DFT results

When a (001)-oriented film of Sr2MnO4 (around 12 angstroms thick, outermost strontium swapped out for lead) is calculated with DFT (r2SCAN), the total magnetic moment per atom is 0.43 Bohr magnetons per atom.
We ran DFT-PBE on the (100) surface of W2FeB2 (Immm) (7.9 Å film) and found that its total magnetic moment per atom is 0.13 Bohr magnetons per atom.
We ran DFT-PBE on MoNiSi (110) (F-43m, no. 216) (7.9 Å slab) and found that its total magnetic moment per atom is 0.22 Bohr magnetons per atom.
We ran DFT (LDA) on CsMn2P2 (101) (I4/mmm, no. 139) (7.3 Å slab) and found that its total magnetic moment per atom is 0.96 Bohr magnetons per atom.
When A-type gadolinium(III) oxide (0001) (17.5 Å slab) is calculated with DFT (r2SCAN), the total magnetic moment per atom is 2.80 Bohr magnetons per atom.
We ran DFT (r2SCAN) on FePtSb (P-62m, no. 189) and found that its total magnetic moment per atom is 0.97 Bohr magnetons per atom.
We ran DFT (LDA) on Cu3Au-type MnNi3 (111) (8.1 Å slab) and found that its total magnetic moment per atom is 1.13 Bohr magnetons per atom.
We ran DFT-PBEsol on IrCo2Ga3 (110) (P4/mmm, no. 123) (4.1 Å slab) and found that its total magnetic moment per atom is 0.28 Bohr magnetons per atom.
When CoCrSi2 (001) (P21, no. 4) (9.1 Å slab) is calculated with DFT-PBE, the total magnetic moment per atom is 0.44 Bohr magnetons per atom.
We ran LDA (VWN) on the (111) surface of L12 Pd3Fe (Pm-3m) (4.4 Å film) and found that its total magnetic moment per atom is 1.03 Bohr magnetons per atom.
When ScVTe10 (Amm2, no. 38) is calculated with PBE+D3(BJ), the total magnetic moment per atom is 0.07 Bohr magnetons per atom.
When MnFeS2O8 (C2/m, no. 12) is calculated with PBE+U, the total magnetic moment per atom is 0.75 Bohr magnetons per atom.